{"formula": "hydroxylated wurtzite ZnO(0001), with 5.6 bridging OH per nm²", "case": "surface Zn atom (bonded to 3 O, and to O of the adsorbate; 1.4 Å below the adsorbate-free surface's top heavy atom) beside the adsorbed product of the step O-InEt2* + H2O → O-InEt(OH)* + C2H6 (earlier: InEt3 binds at O-H and loses Et as C2H6), coverage 0.92 per nm²", "xc": "HSE06 ΔSCF on r2SCAN+rVV10 geometries", "remark": "its lab check passed, but had no case like this; the slab has an unscreened polarization field; the slab's own field lowers the top's lines by roughly 0.2 eV against the substrate's; the product may have lower forms", "Zn 2p3/2 BE shift from the substrate signal [eV]": -0.03}